According to r2SCAN+U+rVV10 shifted to the HSE06 gap, C2H14Mn2N2O10P2 in P1 has a refractive index at 589 nm (perpendicular to the ab plane) of 1.62, a refractive index at 589 nm (at 35° from b) of 1.62 and a refractive index at 589 nm (at 40° from a) of 1.64.

According to r2SCAN+rVV10 shifted to the HSE06 gap, K2MnP2S6 in P21/c has a refractive index at 589 nm (nearly perpendicular to the ab plane) of 2.06, a refractive index at 589 nm (along b) of 2.15 and a refractive index at 589 nm (at 7° from a) of 2.29.

According to r2SCAN shifted to the HSE06 gap, SrY4Si3O13 in P63 has a refractive index at 589 nm (across c) of 1.82 and a refractive index at 589 nm (along c) of 1.81.

At the r2SCAN+U shifted to the HSE06 gap level, Ca4Ti4O11 in Pm shows a refractive index at 589 nm (along b) of 1.88, a refractive index at 589 nm (along a) of 2.06 and a refractive index at 589 nm (along c) of 2.10.